First-principles data

crystal & space group & method & remark & carrier concentration n = p in the undoped material at 300 K [cm^-3] & carrier concentration n = p in the undoped material at 600 K [cm^-3] & carrier concentration n = p in the undoped material at 900 K [cm^-3] \\
\hline
IrSe2 & Pnma & r²SCAN+SOC & The undoped crystal's own electrons and holes change the coefficient by 10 μV/K or more up to 10²¹ per cm³ at 300 K, up to 10²¹ at 600 K and up to 10²¹ at 900 K, and the second set's often at heavier doping and lower temperature too. Those values hang on the overlap, and on giving electrons and holes the same relaxation time. r2SCAN can close a real gap. HSE06 gives these bands no gap & 5.2e+20 & 6.9e+20 & 9.2e+20 \\